r2SCAN run on tetragonal ZrGe₂O₆ (space group P4₂/mnm), temperature: 300 finished: c-axis κ_lat at 300 K from first-principles Boltzmann transport (r²SCAN) = 10.81 W/mK
HSE06 run on gallium(III) antimonide-I finished: calculated VBM–CBM gap = 0.75 eV; vs measured: band gap = 0.67 eV (direct)
r²SCAN+U run on Mg2VO3 (space group P-3m1) finished: modulus of elasticity in shear = 125 GPa, E-modulus = 303 GPa
phonons at Γ and the response to a field (r²SCAN) run on tetragonal AgCuB₂Se₄ (space group I4̄), temperature: 900, bands: hse06, carriers: electrons, doping: 19 finished: static dielectric constant εs (AMSET input) = 10.2, effective polar optical phonon energy = 32 meV
r2SCAN run on (130) orthorhombic Y₃Ni₃InSb₂ surface (space group Imm2), spin-paired calculation finished: work function φ = 3.76 eV
r2SCAN run on tetragonal Be₂PCl (space group I4̄2d) finished: E_f = -0.67 eV/atom
PBEsol run on tetragonal Sc₆SiN₄ (space group I4/mmm) finished: bulk modulus K = 154 GPa
r2SCAN run on BaSr7Ga4Nb4O24 (space group P3m1), (11-20) surface finished: valence band maximum below the vacuum level = 6.33 eV
r²SCAN+rVV10 run on Ba4Bi2CdZnO12 (space group R-3m) finished: modulus of elasticity in shear = 53 GPa, E-modulus = 137 GPa
r2SCAN run on tetragonal NaAsTe₂ (space group I4₁md) finished: volume per atom = 29.4 Å³/atom
r2SCAN run on orthorhombic AgZn₂InS₄ (space group Pmn2₁) finished: bulk modulus K = 68 GPa
r²SCAN+D4 run on (101̄0) trigonal Li₆BiTe₂ surface (space group P3̄m1) finished: surface energy per unit area = 0.35 J/m^2
r²SCAN+rVV10 run on orthorhombic HgSe (mercury(II) selenide) (space group Pnma) finished: effective hole mass mh* along the direction of largest mass = 2.44 m0, splitting between the top two valence bands at the VBM = 0.01 eV, minimum VB1–VB2 splitting over states near the VBM = 0.00 eV, energy separation between the VBM and the opposite-spin valence band edge = 0.00 eV; vs measured: HgSe (zinc blende, F-43m): hole mass = 0.78 m_e
DD-r²SCANH run on monoclinic CoAl(BO₃)₂ (space group P2/c) finished: energy by which the lowest direct gap exceeds the band gap with the DD-r2SCANH functional = 0.03 eV
perturbation theory (r²SCAN) run on trigonal MgZnAsBr (space group P3̄m1), temperature: 900, bands: hse06, carriers: electrons, doping: 19 finished: electronic contribution to the dielectric constant as entered in AMSET = 6.6
r2SCAN run on SiBAs (space group Imm2) finished: bulk modulus K = 119 GPa